crystal; space group; case; theory; remark; result
near-interface V_Si for HfO2/SiO2 on Si0.75Ge0.25(001) with the in-plane lattice constant of Si; -; 1.6 Å into the Si0.75Ge0.25 from interface 4, the lower (001) face of Si0.75Ge0.25 against SiO2, at a site bonded to 4 Si; TASK; "one site in one model; one charge is only metastable; includes a wider rearrangement of the stack; the same calculation in HSE06 missed its lab check"; Et − Ev (-1/-2), Si0.75Ge0.25 0.91 eV
molybdenum monocarbide; #187; zinc diffusion via vacancies, on Mo's site, paired with a vacancy of Mo; RPBE on r2SCAN geometries; the same calculation in r2SCAN missed its lab check; diffusion activation energy at constant vacancy concentration 2.15 eV
alpha-quartz germanium oxide; -; hafnium–silicon defect pair (HfGe–SiGe), charge +1, spin 1/2, about C1 symmetry, nucleus: O with 1 Si at 1.61 Å and 1 Ge at 1.76 Å, 2.57 Å from the atom with the most spin; r2SCAN on HSE06 geometries; "HSE06, which gave the structure, may spread the hole too far; in a test radical the isotropic part was over 25% off the all-electron value"; "¹⁷O isotropic hyperfine coupling constant -4.60 MHz; anisotropic ¹⁷O hyperfine coupling constant b (A∥ = a + 2b) -8.53 MHz"
a-In–Ga–Zn–O with cation ratio In:Ga:Zn = 3:1:1; -; "O atom (neighbours Ga at 1.77 Å (which has 5 O), Ga at 1.82 Å (5 O); 2.56 Å from the defect) at interstitial H (charge -1; as H on metal; nearest metals In at 1.8 Å, In at 2.2 Å, In at 2.8 Å, Ga at 3.6 Å and In at 3.6 Å)"; r²SCAN; "not checked against measurements; a learned potential made the glass; the structure isn't a minimum in HSE06; usually not the lowest form at this charge; includes a lasting rearrangement of the glass; without the cell's charged background, about 0.2 eV higher per unit of positive charge; with the core hole its sign may differ"; "initial-state ΔBE(O 1s) vs. the O mean in the defect-free film -1.27 eV; initial-state contribution to the O 1s binding energy shift, referenced to the same atom with no defect present -0.48 eV"
HfSiO4; I41/amd; Y on Hf's site next to a vacancy of O, charge 0, spin 1/2, about Cs symmetry, nucleus: O with 1 Si at 1.63 Å and 2 Hf at 2.11 to 2.31 Å, 3.29 Å from the atom with the most spin, mean of 2 alike; r2SCAN on HSE06 geometries; "this charge is never the stable one; in a test radical the isotropic part was over 25% off the all-electron value"; "¹⁷O isotropic hyperfine coupling constant -4.76 MHz; anisotropic ¹⁷O hyperfine coupling constant b (A∥ = a + 2b) -1.94 MHz"
reaction Ru(C2H5)Cp(CO)2* → Ru(C2H5)Cp(CO)* + CO* on Ru(10-11); -; -; RPBE//rev-vdW-DF2; the saddle is mainly another motion than the bond's breaking; reaction barrier measured from the adsorbed reactant 0.18 eV
GaSb (F-43m) at a substitutional Si doping level of 5.5×10²⁰ cm⁻³ (Sb-site dopant fraction x = 3.12%); -; periodic array of neutral dopants, at the undoped r2SCAN+rVV10 lattice, no spin-orbit coupling; TASK on r2SCAN geometries; not checked against measurements; M_rms·V_cell for dopant scattering of holes (q = 0.52 Å⁻¹, states 0.30 eV from Ev) 27 eV Å³
Si(001)–Al2O3 interface; -; "Al atom (bonded to 5 O at 1.82 to 1.92 Å; 1.9 Å from the defect's centre; 4.9 Å into the amorphous Al2O3 from the interface) at an O vacancy (charge +2; 4.3 Å into the amorphous Al2O3 from the interface) in a stack"; HSE; "one small model of the interface; includes a wider rearrangement of the stack; an unsure alignment"; Al IAO charge (ground state) 1.32 e
gas-phase ion-pair formation e⁻ + SeCl(NEt2) → SeCl⁻ + NEt2⁺ (rearranged) + e⁻; -; -; B2GP-PLYP-D3(BJ)//ωB97X-D3(BJ); not checked against measurements; thermochemical reaction threshold ΔE(0 K) 5.05 eV
cleavage of the Ga–N bond by aqueous HF2⁻ in the Ga(OH)F(H2O)-NHGa(OH)2(H2O) cluster model of GaN; -; 3 further explicit waters, etchant at 1 mol/L, a path on which the metal first binds the new group; ωB97M-V/SMD//B3LYP-D4; "this method missed its lab check; includes the metal's uptake of water; the metal may hold too few waters; forms with a further bridge, which can be much lower, were left out"; "reactant complex (RC) electronic energy relative to infinitely separated reactants -74.9 kJ mol⁻¹; electronic energy of TS1 (Ga–F bond formation) relative to the isolated reactants -68.5 kJ mol⁻¹; electronic energy of the first intermediate (bond intact, new non-water ligand on the metal) relative to the separated reactants -125.1 kJ mol⁻¹; ΔE‡_elec (separated reactants → TS2, Ga–F bond formation) -99.4 kJ mol⁻¹; ΔE_elec (separated reactants → Int2, bond intact, new metal-bound group other than H2O) -135.8 kJ mol⁻¹; electronic energy at the third saddle point (breaking Ga···N bond, transfer of H) with the separated reactants taken as zero -59.9 kJ mol⁻¹"
Nb_Ga-substituted α-Ga2O3 (R-3c) at an Nb fraction of 1.56% on the Ga site, 6.5×10²⁰ cm⁻³; -; periodic array of neutral dopants, at the undoped r2SCAN lattice, no spin-orbit coupling; LAK on r2SCAN geometries; "not checked against measurements; dopant states pin the Fermi level, so the carrier count is an estimate"; "Fermi level relative to the conduction band minimum in the rigid-band model of the undoped host with the same number of electrons 0.099 eV; rigid-band density of states at the Fermi level of the undoped host at the same electron concentration 3e+20 per eV per cm³"
α-cristobalite SiO2(101) with 4.9 single silanols per nm²; -; "reaction O-Sb(NMe2)2* + H2S → O-Sb(NMe2)(SH)* + HNMe2 (co-reactant's ligand exchange; following O-H* + Sb(NMe2)3 → O-Sb(NMe2)2* + HNMe2; the grafted Sb is bonded to one O of the surface), 1.63 nm² cell"; r2SCAN+rVV10; -; interatomic distance of the newly created Sb-S bond in the reaction product 2.44 Å
indium monophosphide; #216; In PKA, bonded to 4 P, 144-atom cell at 0 K, kicked along [0.34 0.92 -1], 49° from pointing at a bonded neighbour, on a line that passes 1.0 Å from the In atom 4.0 Å ahead, one trajectory after a recoil of 14.3 eV; r2SCAN molecular dynamics; -; "excess potential energy over the defect-free crystal at t = 7.5 fs 0.47 eV; excess potential energy over the defect-free crystal at t = 9.83 fs 0.76 eV; excess potential energy over the defect-free crystal at t = 14.58 fs 1.39 eV; excess potential energy over the defect-free crystal at t = 21.98 fs 2.20 eV; excess potential energy over the defect-free crystal at t = 35.14 fs 3.42 eV; excess potential energy over the defect-free crystal at t = 49.75 fs 5.81 eV"
a-In–Ga–Zn–O with cation ratio In:Ga:Zn = 4:1:1; -; O atom (bonded to 1 In, 1 Ga and 1 Zn at 1.82 to 2.11 Å), defect-free, quenched sample 5; r2SCAN with semicore states; "such values missed their lab check; a learned potential made the glass"; nuclear quadrupole coupling constant C_Q of ¹⁷O 4.80 MHz
hydroxylated MgO(111), with 13.1 bridging OH per nm²; -; "reaction O-H* + O-Mg(EtCp)* → (O)2Mg* + EtCpH (later ligand exchange; following O-H* + Mg(EtCp)2 → O-Mg(EtCp)* + EtCpH; the grafted Mg is bonded to one O and two OH of the surface), 0.91 nm² cell"; HSE06-D3(BJ)//r2SCAN+rVV10; "r2SCAN+rVV10 missed its lab check on barriers; no saddle was found"; energy barrier 2.96 eV
wurtzite gallium mononitride; #186; sulfur–fluorine defect pair (S_N–F_i), charge 0, Cs symmetry, local vibrational mode: the 4th highest of 7, in a phonon gap; r²SCAN; -; polar angle θ of the displacement relative to c (defect F) 88 °
hafnium zirconate; #7; scandium–titanium defect pair (ScHf–TiHf), polar orthorhombic phase, Hf and Zr in alternate (001) planes, charge 0, spin 1/2, about C1 symmetry, nucleus: Ti with 7 O at 1.86 to 2.34 Å, part of the defect, 2.16 Å from the atom with the most spin; PBEsol on HSE06 geometries; a lower, rearranged state exists; integrated spin magnetization in the atom's Voronoi volume -0.023 electrons
gaseous Sn(OtBu)2; -; name: bis(tert-butoxo)tin; G0W0@ωB97X-D3(BJ)//ωB97X-D3(BJ); not checked against measurements; "binding energy of the occupied level numbered 8 from the HOMO, degenerate sets counted once 12.5 eV; binding energy of the occupied level numbered 9 from the HOMO, degenerate sets counted once 12.8 eV; binding energy of the occupied level numbered 10 from the HOMO, degenerate sets counted once 12.9 eV; binding energy of the occupied level numbered 11 from the HOMO, degenerate sets counted once 13.2 eV; binding energy of the occupied level numbered 12 from the HOMO, degenerate sets counted once 13.6 eV; binding energy of the occupied level numbered 13 from the HOMO, degenerate sets counted once 13.9 eV"
crystalline InAlP2 (P-4m2) with 6.8×10²⁰ cm⁻³ of Sn impurities at 6.25% Al-site occupancy; -; ordered alloy, periodic array of neutral dopants, at the undoped r2SCAN lattice, no spin-orbit coupling; TASK on r2SCAN geometries; "not checked against measurements; other states lie between the host-like edges"; calculated HOMO–LUMO gap of the doped supercell over the sampled k-points 0.203 eV
Sc-doped polar orthorhombic HfO2 (Pca2₁) with Sc on 6.25% of cation sites and charge-compensating vacancies on 1.56% of O sites; -; (111) film at +1% biaxial strain, one quasi-random Hf30Sc2O63 cell, lowest unconstrained path found for polarization reversal in 32 formula units; GGA-PBEsol; not checked against measurements; polarisation switching barrier 33.9 meV per formula unit
TS2 for aqueous Al–P hydrolysis of AlCl2(H2O)-PH2 (AlP cluster model) by H2O; -; "3 further explicit waters, in pure water, hydrolysis; at this point: Al-P breaks"; B3LYP-D4/C-PCM; -; "Al(central)–P(leaving) bond length 3.053 Å; magnitude of the unstable-mode frequency 83 cm-1"
Na-Sc co-doped wurtzite ZnO with 8.33% Na and 8.33% Sc on the cation sites; -; stress-free, one quasi-random Zn40Na4Sc4O48 cell; r2SCAN+rVV10; this method missed its lab check; "basal-plane high-frequency permittivity ε∞,11, 3 ∥ c 4.10; ε∞,∥ 4.15"
vapor-phase conversion of TaH2Cl3 and BH3 into TaH3Cl2 and BH2Cl by exchange of ligands; -; -; collision-limit rate theory on ωB97M-V//ωB97X-D3(BJ); "not checked against measurements; no saddle was found, and the real rate may be far lower; the pair may be trapped as a complex"; "upper bound on log10(reaction probability per collision) at 100 °C (high-pressure limit) -5.5; upper bound on log10(reaction probability per collision) at 200 °C (high-pressure limit) -4.1; upper bound on log10(reaction probability per collision) at 300 °C (high-pressure limit) -3.2; upper bound on log10(reaction probability per collision) at 400 °C (high-pressure limit) -2.6"
clean p(2×2)-reconstructed Ge(100) surface with asymmetric dimers; -; "band of the twist of CH2 bonded to C and N (mixed with the rock of CH3 bonded to C; 4 modes per cell) at the reacting site after the step Hf(NEtMe)4 → Hf(NEtMe)3* + NEtMe*, 1.3 nm² cell"; r2SCAN+rVV10; the product may have lower forms; "ω_harm (lowest mode of the band) 1285 cm-1; maximum harmonic wavenumber among the band's modes 1329 cm-1"
HfO2 + 6.25 at.% K (cation basis), orthorhombic Pbca, antipolar, with 4.69% of O sites empty to balance the dopant charge; -; stress-free, one quasi-random Hf30K2O61 cell; LDA; "not checked against measurements; the polar phase is strongly distorted"; total energy relative to the ferroelectric orthorhombic phase (Pca21) -28.4 meV per formula unit
B-tantalum(V) oxide; -; cobalt interstitial defect (Co_i); HSE; "a lower state may be missing; less sure for a partly filled d or f shell; the host's gap is unsure; this method missed its lab check"; "transition level ε(+4/+3) measured from the VBM 0.56 eV; transition level ε(+4/+3) measured down from the CBM 4.19 eV; transition level ε(+3/+2) measured from the VBM 1.59 eV; transition level ε(+3/+2) measured down from the CBM 3.16 eV; transition level ε(+2/+1) measured from the VBM 3.78 eV; transition level ε(+2/+1) measured down from the CBM 0.97 eV"
anosovite-type tritantalum pentanitride; -; platinum at the tantalum position (PtTa), on the 8f site with 6 N neighbours at a mean 2.09 Å, with the pure elements as reservoirs; HSE; "a hybrid suits this metal reservoir poorly; not checked against measurements"; "energy of defect formation with the Fermi level at the gap centre 7.26 eV; energetically most favorable charge state, Fermi level halfway between VBM and CBM -1 e; defect formation energy at the valence band maximum (q = +3) 4.33 eV; defect formation energy at the valence band maximum (q = -1) 8.39 eV; defect formation energy at the valence band maximum (q = -3) 12.61 eV"
Si(111), with one Cl on each top Si atom; -; "F atom (bonded to Si of the surface; F-surface Si 1.60 Å) of reacted F2 (split into 2 × F (on Si)), coverage 0.87 per nm²"; PBEsol ΔSCF on r2SCAN+rVV10 geometries; "not checked against measurements; other products may be lower"; F 1s core-level shift (CLS) from F bonded to F in the free F2 molecule -6.40 eV
amorphous In-Ga-Zn oxide (In:Ga:Zn = 2:1:2); -; "15 O atoms (those within 4 Å of the defect) at an O vacancy holding one H (charge +1; as H on metal; the missing O was bonded to 2 Ga and 1 Zn; nearest metals Ga at 1.7 Å, Zn at 2.1 Å, Ga at 2.8 Å, Zn at 2.9 Å and In at 3.4 Å)"; r²SCAN; "not checked against measurements; a learned potential made the glass; includes a lasting rearrangement of the glass; without the cell's charged background, about 0.2 eV higher per unit of positive charge"; initial-state ⟨EB(defect) − EB(no defect)⟩ for the O 1s level of the same atoms 0.21 eV
decomposition of surface-bound CHC(O)CHC(CH)O to surface-bound CHC(O)CC(CH)O and hydrogen adatom on Ir(100); -; -; rev-vdW-DF2; not checked against measurements; ΔE of reaction with adsorbates at infinite separation -0.39 eV
gallium monoarsenide; #216; substitutional Te on the As site at the As-core vacancy-type Frank partial, Burgers vector 1/3⟨111⟩, line along ⟨110⟩, fault plane (111), lowest core structure found, one defect per 16.0 Å of line; HSE06 on r2SCAN geometries; "the same calculation in r2SCAN missed its lab check in Si; includes the potential of a charged line, which depends on the cell"; "Eb to the dislocation (Eb > 0 attractive), EF − E_VBM = 0.26 eV 0.64 eV; Eb to the dislocation (Eb > 0 attractive), EF − E_VBM = 1.22 eV 1.44 eV"
ferroelectric lithium metatantalate; -; silver interstitial defect (Ag_i); HSE; "a lower state may be missing; a less sure level; a charge may not be stable; the guest may have taken a host atom's site; this method missed its lab check on levels"; "ZPL of the conduction-band-to-defect transition (initial charge state +2) 3.82 eV; dFC (electron capture, initial charge state +2) 1.41 eV; mean phonon energy ħω for electron capture at q = +2 57 meV; lower bound on the HR factor for electron capture at charge +2 24.6; classical barrier height Eb for radiationless electron capture at defect charge +2 1.04 eV; peak photon energy emitted if electron capture by the +2 charge state is radiative 2.42 eV"